Simulation summary

PBEsol predicts that tetragonal La2ZnO2 [I4/mmm] (remark: doubtful) has a phonon-limited resistivity at 300 K of 83.3 μΩ cm. r²SCAN predicts that orthorhombic HfMo2Si6 [C222] (remark: doubtful) has a phonon-limited resistivity at 300 K of 67.1 μΩ cm. PBEsol predicts that Ta2ZrWC2 [P3m1] (remark: doubtful) has a phonon-limited resistivity at 300 K of 50.5 μΩ cm. PBEsol predicts that orthorhombic LaYGaSn [Amm2] has a phonon-limited resistivity at 300 K of 66.8 μΩ cm.